Computed values

According to rSCAN, Ta<sub>3</sub>VFe<sub>4</sub>P<sub>4</sub> (Pm, #6) has a density of states N(E) averaged over approximately E<sub>F</sub> ± 0.4 eV of 0.462 states/eV per atom.

At the DFT-PBEsol level, HfZr4TiN6 (P4mm) shows a density of states N(E) averaged over approximately E<sub>F</sub> ± 0.4 eV of 0.354 states/eV per atom.

According to r2SCAN+rVV10, a neutral platinum vacancy defect (VPt) in Ru<sub>3</sub>PtPd<sub>2</sub>Si<sub>3</sub> (Pm, #6) (36-atom supercell) has a density of states N(E) averaged over approximately E<sub>F</sub> ± 0.4 eV of 0.654 states/eV per atom.

At the optB88-vdW level, gold on the tantalum site (AuTa) (site 1 of 2) in 6R-TaSe<sub>2</sub> (substituted fraction x = 1/8) shows a density of states N(E) averaged over approximately E<sub>F</sub> ± 0.4 eV of 0.552 states/eV per atom.

At the DFT-HSE06 level, Cu substituting for Au in PdAuAg6 (P-6m2) (1 in 6) shows a density of states N(E) averaged over approximately E<sub>F</sub> ± 0.4 eV of 0.221 states/eV per atom.

At the DFT-PBEsol level, Hf<sub>4</sub>MoC<sub>3</sub>N<sub>2</sub> (R-3m, #166) shows a density of states N(E) averaged over approximately E<sub>F</sub> ± 0.4 eV of 0.258 states/eV per atom.

At the DFT (LDA) level, a neutral Rh-on-Sn antisite in Rh3Sn (P63/mmc) (24-atom cell) shows a density of states N(E) averaged over approximately E<sub>F</sub> ± 0.4 eV of 1.073 states/eV per atom.

According to DFT-PBEsol, Ag<sub>3</sub>Rh<sub>3</sub>Co<sub>6</sub>Al<sub>4</sub> (Cm, #8) has a density of states N(E) averaged over approximately E<sub>F</sub> ± 0.4 eV of 0.850 states/eV per atom, a near-E<sub>F</sub> spin polarization of -58.85 % and a largest atomic spin magnetic moment of 1.819 Bohr magnetons.

At the DFT-HSE06 level, calcium on the palladium site (CaPd) in cubic PdSe<sub>2</sub> (substituted fraction x = 1/16) shows a density of states N(E) averaged over approximately E<sub>F</sub> ± 0.4 eV of 0.422 states/eV per atom.

At the optPBE-vdW level, Se substituting for S in RhBiS2 (R-3m) (1 in 14) shows a density of states N(E) averaged over approximately E<sub>F</sub> ± 0.4 eV of 0.292 states/eV per atom.

According to DFT (LDA), germanium on the aluminum site (GeAl) in Heusler TiCo<sub>2</sub>Al (substituted fraction x = 1/8) has a density of states N(E) averaged over approximately E<sub>F</sub> ± 0.4 eV of 0.707 states/eV per atom, a near-E<sub>F</sub> spin polarization of 18.51 %, a total spin magnetic moment of the cell of 7.272 Bohr magnetons and a largest atomic spin magnetic moment of 0.529 Bohr magnetons.

At the SCAN+rVV10 level, neutral aluminum on the titanium site (AlTi) (next to 3 Al, 3 Ni, 5 Ru and 3 Ti) in Ti<sub>2</sub>Ru<sub>2</sub>NiAl (P3m1, #156) (36-atom supercell) shows a density of states N(E) averaged over approximately E<sub>F</sub> ± 0.4 eV of 0.642 states/eV per atom.

According to DFT-HSE06, PdNiSn<sub>4</sub> (P2<sub>1</sub>/c, #14) has a density of states N(E) averaged over approximately E<sub>F</sub> ± 0.4 eV of 0.289 states/eV per atom.

According to DFT-PBEsol, LaCo<sub>4</sub>B<sub>4</sub> (P4<sub>2</sub>/n, #86) has a density of states N(E) averaged over approximately E<sub>F</sub> ± 0.4 eV of 0.547 states/eV per atom.

At the HISS level, Co<sub>4</sub>Pd<sub>3</sub>Mn<sub>2</sub> (C2/m, #12) shows a density of states N(E) averaged over approximately E<sub>F</sub> ± 0.4 eV of 0.295 states/eV per atom, a near-E<sub>F</sub> spin polarization of -36.17 % and a largest atomic spin magnetic moment of 4.170 Bohr magnetons.

At the DFT-r2SCAN level, Nb<sub>8</sub>Pb (I4/mmm, #139) shows a density of states N(E) averaged over approximately E<sub>F</sub> ± 0.4 eV of 1.006 states/eV per atom.

According to DFT-PBEsol, chromium on the titanium site (CrTi) (site 4 of 5) in Hf<sub>2</sub>ZrTi<sub>5</sub>N<sub>8</sub> (R3m, #160) (doped with 6.67% chromium) has a density of states N(E) averaged over approximately E<sub>F</sub> ± 0.4 eV of 0.384 states/eV per atom and a near-E<sub>F</sub> spin polarization of 0.95 %.

According to N12, Ti<sub>2</sub>VPd (Ama2, #40) has a density of states N(E) averaged over approximately E<sub>F</sub> ± 0.4 eV of 1.198 states/eV per atom.

According to HISS, Sr<sub>3</sub>La<sub>3</sub>Si<sub>4</sub> (C2, #5) has a density of states N(E) averaged over approximately E<sub>F</sub> ± 0.4 eV of 0.454 states/eV per atom.

At the OFR2 level, palladium on the rhodium site (PdRh) (next to 4 Mg, 6 Rh and 4 Ti) in MgTi<sub>2</sub>Rh<sub>3</sub> (P4/mmm, #123) (substituted fraction x = 1/12) shows a density of states N(E) averaged over approximately E<sub>F</sub> ± 0.4 eV of 0.835 states/eV per atom.

At the DFT-HSE06 level, a neutral aluminum vacancy defect (VAl) (site 3 of 3) in FeIr<sub>4</sub>Al<sub>3</sub> (P4/mmm, #123) (32-atom supercell) shows a density of states N(E) averaged over approximately E<sub>F</sub> ± 0.4 eV of 0.122 states/eV per atom, a near-E<sub>F</sub> spin polarization of 28.40 %, a total spin magnetic moment of the cell of 17.99 Bohr magnetons and a largest atomic spin magnetic moment of 3.695 Bohr magnetons.

At the mBEEF level, YCuAl<sub>2</sub> (C2/m, #12) shows a density of states N(E) averaged over approximately E<sub>F</sub> ± 0.4 eV of 0.488 states/eV per atom.

According to DFT-r2SCAN, a neutral Ir vacancy in SrCaIr2Si2 (P4mm) (24-atom cell) has a density of states N(E) averaged over approximately E<sub>F</sub> ± 0.4 eV of 0.478 states/eV per atom.

According to DFT-PBEsol, fluorine on the carbon site (FC) in Ti<sub>3</sub>TaC<sub>2</sub> (P6<sub>3</sub>/mmc, #194) (substituted fraction x = 1/16) has a density of states N(E) averaged over approximately E<sub>F</sub> ± 0.4 eV of 0.630 states/eV per atom.